Relaxed structures from a DFT study of HI adsorbed on Si-terminated tetragonal MoSi2(112) precovered with 5.6 I per nm²

They can include metastable forms and reference structures, such as a clean host or a free molecule. Learned potentials proposed many of the starting structures, and made any amorphous part.

A slab (HI8Mo24Si60), relaxed in rev-vdW-DF2 with the first 48 atoms held:
93
Lattice="12.8556 0 0 -3.222 9.6417 0 0 0 27.5" pbc="T T F"
Si 3.178 3.18 6
Si 9.606 3.18 6
Si -0.039 6.394 6
Si 6.389 6.394 6
Si 3.172 9.608 6
Si 9.6 9.608 6
Si 5.609 2.397 6.673
Si 12.036 2.397 6.673
Si 2.392 5.611 6.673
Si 8.82 5.611 6.673
Si -0.825 8.825 6.673
Si 5.603 8.825 6.673
Mo 1.581 1.583 7.321
Mo 8.009 1.583 7.321
Mo 4.793 4.797 7.321
Mo 11.22 4.797 7.321
Mo 1.576 8.011 7.321
Mo 8.004 8.011 7.321
Si 3.982 0.769 7.968
Si 10.41 0.769 7.968
Si 0.765 3.983 7.968
Si 7.193 3.983 7.968
Si 3.977 7.197 7.968
Si 10.404 7.197 7.968
Si 3.196 3.199 8.641
Si 9.624 3.199 8.641
Si -0.02 6.413 8.641
Si 6.407 6.413 8.641
Si 3.191 9.627 8.641
Si 9.619 9.627 8.641
Mo 5.597 2.385 9.289
Mo 12.024 2.385 9.289
Mo 2.38 5.599 9.289
Mo 8.808 5.599 9.289
Mo -0.836 8.813 9.289
Mo 5.591 8.813 9.289
Si 1.57 1.571 9.937
Si 7.997 1.571 9.937
Si 4.781 4.785 9.937
Si 11.209 4.785 9.937
Si 1.564 7.999 9.937
Si 7.992 7.999 9.937
Si 4 0.787 10.609
Si 10.428 0.787 10.609
Si 0.784 4.001 10.609
Si 7.212 4.001 10.609
Si 3.995 7.215 10.609
Si 10.423 7.215 10.609
Mo 3.197 3.177 11.25
Mo -0.028 6.405 11.233
Mo 6.408 6.415 11.239
Mo 9.618 9.62 11.243
Mo 9.634 3.197 11.26
Mo 3.171 9.627 11.262
Si 5.604 2.399 11.867
Si 12.05 2.401 11.879
Si 2.361 5.62 11.892
Si 8.829 5.607 11.866
Si 5.626 8.829 11.86
Si -0.88 8.869 11.857
Si 1.68 7.963 12.637
Si -1.599 4.818 12.652
Si 4.808 4.789 12.74
Si 8.001 7.997 12.75
Si 1.569 1.563 12.766
Si 8.031 1.578 12.781
Mo 10.446 0.79 13.124
Mo 7.227 4.014 13.106
Mo 4.04 7.224 13.127
Mo 4.04 0.828 13.244
Mo 0.813 4.003 13.166
Mo 10.418 7.197 13.153
Si 3.217 3.152 13.806
Si 6.394 6.368 13.833
Si 3.231 9.556 13.849
Si 9.64 3.181 13.855
Si 9.599 9.512 13.873
Si -0.255 8.177 14.053
Si -0.607 2.239 14.469
Si 5.941 2.317 14.455
Si 2.75 5.449 14.476
Si 8.799 5.659 14.477
Si -0.309 5.871 14.488
Si 5.727 8.83 14.47
I 3.306 0.154 16.001
I 6.096 2.418 16.932
I 3.134 5.353 16.936
I 8.327 5.849 16.929
I -0.579 1.883 16.973
I -0.733 5.86 16.951
I 5.626 8.919 16.955
H 1.635 2.226 18.522
I 2.727 1.891 19.703

A slab (HI8Mo24Si60), relaxed in rev-vdW-DF2 with the first 48 atoms held:
93
Lattice="12.8556 0 0 -3.222 9.6417 0 0 0 27.5" pbc="T T F"
Si 3.178 3.18 6
Si 9.606 3.18 6
Si -0.039 6.394 6
Si 6.389 6.394 6
Si 3.172 9.608 6
Si 9.6 9.608 6
Si 5.609 2.397 6.673
Si 12.036 2.397 6.673
Si 2.392 5.611 6.673
Si 8.82 5.611 6.673
Si -0.825 8.825 6.673
Si 5.603 8.825 6.673
Mo 1.581 1.583 7.321
Mo 8.009 1.583 7.321
Mo 4.793 4.797 7.321
Mo 11.22 4.797 7.321
Mo 1.576 8.011 7.321
Mo 8.004 8.011 7.321
Si 3.982 0.769 7.968
Si 10.41 0.769 7.968
Si 0.765 3.983 7.968
Si 7.193 3.983 7.968
Si 3.977 7.197 7.968
Si 10.404 7.197 7.968
Si 3.196 3.199 8.641
Si 9.624 3.199 8.641
Si -0.02 6.413 8.641
Si 6.407 6.413 8.641
Si 3.191 9.627 8.641
Si 9.619 9.627 8.641
Mo 5.597 2.385 9.289
Mo 12.024 2.385 9.289
Mo 2.38 5.599 9.289
Mo 8.808 5.599 9.289
Mo -0.836 8.813 9.289
Mo 5.591 8.813 9.289
Si 1.57 1.571 9.937
Si 7.997 1.571 9.937
Si 4.781 4.785 9.937
Si 11.209 4.785 9.937
Si 1.564 7.999 9.937
Si 7.992 7.999 9.937
Si 4 0.787 10.609
Si 10.428 0.787 10.609
Si 0.784 4.001 10.609
Si 7.212 4.001 10.609
Si 3.995 7.215 10.609
Si 10.423 7.215 10.609
Mo 3.202 3.197 11.243
Mo 9.634 3.176 11.26
Mo -0.015 6.411 11.251
Mo 6.391 6.425 11.294
Mo 3.195 9.601 11.26
Mo 9.598 9.622 11.269
Si 5.556 8.876 11.841
Si 5.635 2.387 11.855
Si 12.036 2.401 11.859
Si 2.384 5.623 11.864
Si 8.828 5.614 11.869
Si -0.808 8.821 11.859
Si 1.593 1.572 12.714
Si 4.775 4.781 12.653
Si 11.252 4.788 12.746
Si 1.57 7.993 12.719
Si 8.096 7.974 12.667
Si 8.029 1.563 12.807
Mo 4.003 0.794 13.106
Mo 0.814 3.998 13.105
Mo 7.237 3.989 13.123
Mo -2.396 7.218 13.135
Mo 10.485 0.838 13.257
Mo 3.999 7.179 13.267
Si 6.314 0.124 13.843
Si 3.214 3.099 13.825
Si 9.641 3.174 13.828
Si 0.008 6.352 13.854
Si -3.161 9.56 13.858
Si 6.362 6.112 13.956
Si 6.145 8.371 14.14
Si -0.454 2.31 14.448
Si 5.651 2.48 14.472
Si 2.576 5.356 14.467
Si 9.132 5.474 14.473
Si -0.637 8.76 14.464
I 3.316 8.273 15.91
I 9.994 0.176 16.106
I -0.424 2.574 16.948
I 5.859 2.429 16.965
I 2.659 4.978 16.966
I 9.117 5.505 16.987
I -0.703 8.818 16.971
I 6.121 6.84 18.85
H 4.844 7.382 19.714

A slab (HI8Mo24Si60), relaxed in rev-vdW-DF2 with the first 48 atoms held:
93
Lattice="12.8556 0 0 -3.222 9.6417 0 0 0 27.5" pbc="T T F"
Si 3.178 3.18 6
Si 9.606 3.18 6
Si -0.039 6.394 6
Si 6.389 6.394 6
Si 3.172 9.608 6
Si 9.6 9.608 6
Si 5.609 2.397 6.673
Si 12.036 2.397 6.673
Si 2.392 5.611 6.673
Si 8.82 5.611 6.673
Si -0.825 8.825 6.673
Si 5.603 8.825 6.673
Mo 1.581 1.583 7.321
Mo 8.009 1.583 7.321
Mo 4.793 4.797 7.321
Mo 11.22 4.797 7.321
Mo 1.576 8.011 7.321
Mo 8.004 8.011 7.321
Si 3.982 0.769 7.968
Si 10.41 0.769 7.968
Si 0.765 3.983 7.968
Si 7.193 3.983 7.968
Si 3.977 7.197 7.968
Si 10.404 7.197 7.968
Si 3.196 3.199 8.641
Si 9.624 3.199 8.641
Si -0.02 6.413 8.641
Si 6.407 6.413 8.641
Si 3.191 9.627 8.641
Si 9.619 9.627 8.641
Mo 5.597 2.385 9.289
Mo 12.024 2.385 9.289
Mo 2.38 5.599 9.289
Mo 8.808 5.599 9.289
Mo -0.836 8.813 9.289
Mo 5.591 8.813 9.289
Si 1.57 1.571 9.937
Si 7.997 1.571 9.937
Si 4.781 4.785 9.937
Si 11.209 4.785 9.937
Si 1.564 7.999 9.937
Si 7.992 7.999 9.937
Si 4 0.787 10.609
Si 10.428 0.787 10.609
Si 0.784 4.001 10.609
Si 7.212 4.001 10.609
Si 3.995 7.215 10.609
Si 10.423 7.215 10.609
Mo 3.197 3.201 11.24
Mo 9.616 3.192 11.233
Mo 6.406 6.406 11.242
Mo -0.039 6.413 11.264
Mo 3.201 9.624 11.261
Mo 9.62 9.605 11.251
Si 5.617 2.392 11.866
Si 12.005 2.406 11.89
Si 2.415 5.617 11.858
Si 8.763 5.658 11.858
Si -0.83 8.825 11.869
Si 5.617 8.828 11.88
Si 8.045 1.603 12.647
Si -1.528 4.749 12.635
Si 1.595 1.576 12.741
Si 4.791 4.782 12.746
Si 1.599 8.006 12.782
Si 7.988 7.991 12.77
Mo 4.014 0.799 13.108
Mo 0.829 4.01 13.127
Mo 4.015 7.218 13.124
Mo 10.456 0.79 13.164
Mo 7.207 3.982 13.151
Mo -2.394 7.256 13.244
Si 3.186 3.151 13.835
Si 9.638 9.581 13.807
Si 0.02 6.346 13.851
Si 6.388 6.294 13.873
Si 3.209 9.607 13.857
Si 9.396 4.948 14.045
Si -0.476 2.24 14.47
Si 5.597 2.436 14.475
Si 9.324 2.645 14.493
Si 2.525 5.606 14.459
Si 5.828 8.658 14.478
Si -0.505 8.752 14.46
I 9.735 6.564 15.992
I -0.088 2.205 16.928
I 5.101 2.62 16.922
I -0.382 8.881 16.944
I 8.887 2.639 16.951
I 2.454 5.777 16.96
I 5.983 8.33 16.962
H 2.388 3.695 18.783
I 2.491 2.743 20.116

A slab (HI8Mo24Si60), relaxed in rev-vdW-DF2 with the first 48 atoms held:
93
Lattice="12.8556 0 0 -3.222 9.6417 0 0 0 27.5" pbc="T T F"
Si 3.178 3.18 6
Si 9.606 3.18 6
Si -0.039 6.394 6
Si 6.389 6.394 6
Si 3.172 9.608 6
Si 9.6 9.608 6
Si 5.609 2.397 6.673
Si 12.036 2.397 6.673
Si 2.392 5.611 6.673
Si 8.82 5.611 6.673
Si -0.825 8.825 6.673
Si 5.603 8.825 6.673
Mo 1.581 1.583 7.321
Mo 8.009 1.583 7.321
Mo 4.793 4.797 7.321
Mo 11.22 4.797 7.321
Mo 1.576 8.011 7.321
Mo 8.004 8.011 7.321
Si 3.982 0.769 7.968
Si 10.41 0.769 7.968
Si 0.765 3.983 7.968
Si 7.193 3.983 7.968
Si 3.977 7.197 7.968
Si 10.404 7.197 7.968
Si 3.196 3.199 8.641
Si 9.624 3.199 8.641
Si -0.02 6.413 8.641
Si 6.407 6.413 8.641
Si 3.191 9.627 8.641
Si 9.619 9.627 8.641
Mo 5.597 2.385 9.289
Mo 12.024 2.385 9.289
Mo 2.38 5.599 9.289
Mo 8.808 5.599 9.289
Mo -0.836 8.813 9.289
Mo 5.591 8.813 9.289
Si 1.57 1.571 9.937
Si 7.997 1.571 9.937
Si 4.781 4.785 9.937
Si 11.209 4.785 9.937
Si 1.564 7.999 9.937
Si 7.992 7.999 9.937
Si 4 0.787 10.609
Si 10.428 0.787 10.609
Si 0.784 4.001 10.609
Si 7.212 4.001 10.609
Si 3.995 7.215 10.609
Si 10.423 7.215 10.609
Mo -0.025 6.405 11.243
Mo 3.19 3.189 11.255
Mo 9.63 3.189 11.294
Mo 6.405 6.417 11.25
Mo 3.194 9.632 11.254
Mo 9.62 9.627 11.262
Si 5.615 2.394 11.863
Si 2.391 5.623 11.857
Si 8.827 5.629 11.866
Si -0.819 8.822 11.872
Si 5.606 8.84 11.869
Si 12.027 2.387 11.985
Si 1.645 1.555 12.587
Si -1.586 4.827 12.722
Si 4.767 4.79 12.731
Si 1.574 7.989 12.748
Si 7.991 8.019 12.699
Si 7.997 1.585 12.767
Mo 4.028 0.784 13.139
Mo 0.849 4.012 13.144
Mo 7.172 4.028 13.113
Mo -2.419 7.249 13.137
Mo 4 7.22 13.12
Mo 10.415 0.728 13.181
Si 9.457 3.502 13.806
Si 0.006 6.315 13.85
Si 6.351 6.373 13.83
Si 3.176 9.575 13.841
Si 3.211 3.126 13.851
Si 9.598 9.575 13.861
Si 5.708 2.405 14.473
Si 2.631 5.526 14.463
Si 8.688 5.893 14.493
Si -0.516 8.634 14.476
Si 5.652 8.753 14.479
Si 0.357 2.173 14.718
I 10.333 2.144 15.744
I 2.848 5.477 16.941
I -0.184 8.209 16.948
I 5.813 2.315 16.964
I 8.783 5.797 16.982
I 5.596 8.6 16.986
I 1.093 1.882 17.077
H -0.671 5.769 18.29
I -0.911 4.795 19.588

A slab (HI8Mo24Si60), relaxed in rev-vdW-DF2 with the first 48 atoms held:
93
Lattice="12.8556 0 0 -3.222 9.6417 0 0 0 27.5" pbc="T T F"
Si 3.178 3.18 6
Si 9.606 3.18 6
Si -0.039 6.394 6
Si 6.389 6.394 6
Si 3.172 9.608 6
Si 9.6 9.608 6
Si 5.609 2.397 6.673
Si 12.036 2.397 6.673
Si 2.392 5.611 6.673
Si 8.82 5.611 6.673
Si -0.825 8.825 6.673
Si 5.603 8.825 6.673
Mo 1.581 1.583 7.321
Mo 8.009 1.583 7.321
Mo 4.793 4.797 7.321
Mo 11.22 4.797 7.321
Mo 1.576 8.011 7.321
Mo 8.004 8.011 7.321
Si 3.982 0.769 7.968
Si 10.41 0.769 7.968
Si 0.765 3.983 7.968
Si 7.193 3.983 7.968
Si 3.977 7.197 7.968
Si 10.404 7.197 7.968
Si 3.196 3.199 8.641
Si 9.624 3.199 8.641
Si -0.02 6.413 8.641
Si 6.407 6.413 8.641
Si 3.191 9.627 8.641
Si 9.619 9.627 8.641
Mo 5.597 2.385 9.289
Mo 12.024 2.385 9.289
Mo 2.38 5.599 9.289
Mo 8.808 5.599 9.289
Mo -0.836 8.813 9.289
Mo 5.591 8.813 9.289
Si 1.57 1.571 9.937
Si 7.997 1.571 9.937
Si 4.781 4.785 9.937
Si 11.209 4.785 9.937
Si 1.564 7.999 9.937
Si 7.992 7.999 9.937
Si 4 0.787 10.609
Si 10.428 0.787 10.609
Si 0.784 4.001 10.609
Si 7.212 4.001 10.609
Si 3.995 7.215 10.609
Si 10.423 7.215 10.609
Mo 6.4 6.405 11.229
Mo 3.191 9.613 11.238
Mo 3.202 3.196 11.261
Mo 9.627 3.188 11.268
Mo -0.043 6.422 11.263
Mo 9.611 9.606 11.282
Si 8.771 5.634 11.847
Si 5.621 2.392 11.865
Si 12.035 2.4 11.872
Si 2.406 5.605 11.862
Si -0.811 8.832 11.859
Si 5.549 8.867 11.855
Si 4.818 4.807 12.631
Si 8.117 7.965 12.645
Si 11.249 4.787 12.732
Si 1.594 8.004 12.723
Si 7.984 1.545 12.771
Si 1.63 1.591 12.772
Mo 4.038 0.795 13.11
Mo 0.803 4.016 13.114
Mo 7.216 3.995 13.146
Mo 10.471 0.813 13.233
Mo 3.991 7.188 13.153
Mo -2.384 7.241 13.274
Si 9.665 3.083 13.824
Si 0.025 6.362 13.844
Si -3.175 9.615 13.843
Si 3.231 3.172 13.866
Si 3.19 9.502 13.883
Si 6.183 8.138 14.039
Si 9.05 5.299 14.253
Si 5.857 2.21 14.468
Si -0.466 2.315 14.463
Si 2.434 5.615 14.474
Si 6.08 5.842 14.488
Si -0.506 8.787 14.456
I 9.778 0.088 15.995
I 9.86 6.649 16.183
I 6.09 1.876 16.948
I -0.554 9.196 16.928
I -0.507 2.573 16.953
I 5.91 5.786 16.994
I 2.026 5.854 16.956
H 2.693 3.66 18.501
I 2.891 2.705 19.822

A slab (HI8Mo24Si60), relaxed in rev-vdW-DF2 with the first 48 atoms held:
93
Lattice="12.8556 0 0 -3.222 9.6417 0 0 0 27.5" pbc="T T F"
Si 3.178 3.18 6
Si 9.606 3.18 6
Si -0.039 6.394 6
Si 6.389 6.394 6
Si 3.172 9.608 6
Si 9.6 9.608 6
Si 5.609 2.397 6.673
Si 12.036 2.397 6.673
Si 2.392 5.611 6.673
Si 8.82 5.611 6.673
Si -0.825 8.825 6.673
Si 5.603 8.825 6.673
Mo 1.581 1.583 7.321
Mo 8.009 1.583 7.321
Mo 4.793 4.797 7.321
Mo 11.22 4.797 7.321
Mo 1.576 8.011 7.321
Mo 8.004 8.011 7.321
Si 3.982 0.769 7.968
Si 10.41 0.769 7.968
Si 0.765 3.983 7.968
Si 7.193 3.983 7.968
Si 3.977 7.197 7.968
Si 10.404 7.197 7.968
Si 3.196 3.199 8.641
Si 9.624 3.199 8.641
Si -0.02 6.413 8.641
Si 6.407 6.413 8.641
Si 3.191 9.627 8.641
Si 9.619 9.627 8.641
Mo 5.597 2.385 9.289
Mo 12.024 2.385 9.289
Mo 2.38 5.599 9.289
Mo 8.808 5.599 9.289
Mo -0.836 8.813 9.289
Mo 5.591 8.813 9.289
Si 1.57 1.571 9.937
Si 7.997 1.571 9.937
Si 4.781 4.785 9.937
Si 11.209 4.785 9.937
Si 1.564 7.999 9.937
Si 7.992 7.999 9.937
Si 4 0.787 10.609
Si 10.428 0.787 10.609
Si 0.784 4.001 10.609
Si 7.212 4.001 10.609
Si 3.995 7.215 10.609
Si 10.423 7.215 10.609
Mo 6.4 6.404 11.23
Mo 3.19 9.613 11.238
Mo 3.201 3.196 11.259
Mo 9.627 3.188 11.267
Mo -0.042 6.422 11.264
Mo 9.611 9.606 11.282
Si 8.772 5.634 11.846
Si 5.622 2.39 11.864
Si 12.036 2.401 11.872
Si 2.406 5.605 11.864
Si -0.812 8.832 11.86
Si 5.549 8.867 11.852
Si 4.817 4.805 12.633
Si 8.115 7.966 12.649
Si 11.25 4.787 12.733
Si 1.597 8.004 12.722
Si 7.983 1.543 12.776
Si 1.631 1.59 12.771
Mo 4.038 0.795 13.11
Mo 0.804 4.016 13.115
Mo 7.217 3.994 13.145
Mo 10.472 0.813 13.232
Mo 3.993 7.189 13.154
Mo -2.385 7.24 13.274
Si 9.666 3.08 13.823
Si 0.029 6.359 13.844
Si -3.175 9.61 13.844
Si 3.23 3.172 13.862
Si 3.189 9.508 13.883
Si 6.173 8.161 14.046
Si 9.053 5.294 14.252
Si 5.835 2.226 14.464
Si -0.455 2.304 14.463
Si 2.447 5.607 14.484
Si 6.098 5.864 14.463
Si -0.484 8.771 14.454
I 9.776 0.105 16.002
I 9.873 6.637 16.183
I 6.067 1.875 16.944
I -0.505 9.122 16.941
I -0.498 2.564 16.956
I 2.085 5.777 16.958
I 5.969 5.775 16.985
I 4.624 8.449 19.4
H 4.376 9.55 20.58

A slab (I7Mo24Si60), relaxed in rev-vdW-DF2 with the first 48 atoms held:
91
Lattice="12.8556 0 0 -3.222 9.6417 0 0 0 27.5" pbc="T T F"
Si 3.178 3.18 6
Si 9.606 3.18 6
Si -0.039 6.394 6
Si 6.389 6.394 6
Si 3.172 9.608 6
Si 9.6 9.608 6
Si 5.609 2.397 6.673
Si 12.036 2.397 6.673
Si 2.392 5.611 6.673
Si 8.82 5.611 6.673
Si -0.825 8.825 6.673
Si 5.603 8.825 6.673
Mo 1.581 1.583 7.321
Mo 8.009 1.583 7.321
Mo 4.793 4.797 7.321
Mo 11.22 4.797 7.321
Mo 1.576 8.011 7.321
Mo 8.004 8.011 7.321
Si 3.982 0.769 7.968
Si 10.41 0.769 7.968
Si 0.765 3.983 7.968
Si 7.193 3.983 7.968
Si 3.977 7.197 7.968
Si 10.404 7.197 7.968
Si 3.196 3.199 8.641
Si 9.624 3.199 8.641
Si -0.02 6.413 8.641
Si 6.407 6.413 8.641
Si 3.191 9.627 8.641
Si 9.619 9.627 8.641
Mo 5.597 2.385 9.289
Mo 12.024 2.385 9.289
Mo 2.38 5.599 9.289
Mo 8.808 5.599 9.289
Mo -0.836 8.813 9.289
Mo 5.591 8.813 9.289
Si 1.57 1.571 9.937
Si 7.997 1.571 9.937
Si 4.781 4.785 9.937
Si 11.209 4.785 9.937
Si 1.564 7.999 9.937
Si 7.992 7.999 9.937
Si 4 0.787 10.609
Si 10.428 0.787 10.609
Si 0.784 4.001 10.609
Si 7.212 4.001 10.609
Si 3.995 7.215 10.609
Si 10.423 7.215 10.609
Mo -0.025 6.405 11.242
Mo 3.19 3.189 11.255
Mo 9.63 3.189 11.293
Mo 6.406 6.416 11.251
Mo 3.194 9.631 11.253
Mo 9.62 9.627 11.263
Si 5.614 2.394 11.863
Si 2.391 5.623 11.857
Si 8.827 5.63 11.866
Si -0.818 8.822 11.873
Si 5.606 8.839 11.869
Si 12.027 2.387 11.984
Si 1.646 1.556 12.589
Si -1.585 4.828 12.723
Si 4.766 4.79 12.732
Si 7.992 8.02 12.698
Si 7.997 1.584 12.764
Si 1.573 7.989 12.75
Mo 4.028 0.784 13.139
Mo 0.847 4.013 13.145
Mo 7.172 4.027 13.113
Mo -2.418 7.249 13.137
Mo 4 7.22 13.12
Mo 10.415 0.726 13.179
Si 9.458 3.506 13.803
Si 0.004 6.32 13.85
Si 6.354 6.37 13.831
Si 3.178 9.576 13.84
Si 3.21 3.127 13.852
Si 9.599 9.574 13.863
Si 5.712 2.399 14.472
Si 2.624 5.531 14.461
Si 8.696 5.887 14.496
Si -0.523 8.643 14.483
Si 5.657 8.746 14.477
Si 0.345 2.175 14.718
I 10.32 2.134 15.736
I 2.843 5.492 16.939
I -0.224 8.201 16.939
I 5.811 2.313 16.964
I 8.803 5.781 16.99
I 5.606 8.591 16.986
I 1.06 1.905 17.094
